Computed values

crystal	symmetry	case	theory	result
Co4CuNi2	P3m1, no. 156	silver on the nickel site (site 3 of 4), 25% Ag	GGA-PBEsol	density of states within about 0.4 eV of the Fermi energy 0.963 states/eV per atom; spin polarization near the Fermi level -57.94 %; net spin magnetisation per cell 14.66 Bohr magnetons; largest atomic spin magnetic moment 1.739 Bohr magnetons
AlIr4	I4/m, no. 87	(101) slab, 9.7 Å film	GGA-PBEsol	density of states within about 0.2 eV of the Fermi energy 0.914 states/eV per atom
BaRhZn2	R3m, no. 160	(11-20) slab, 8.7 Å film	GGA-PBEsol	vacuum work function 3.08 eV
CGeSi6	R3m, no. 160	(11-20) slab, 7.4 Å film	DFT-LDA	vacuum work function 5.10 eV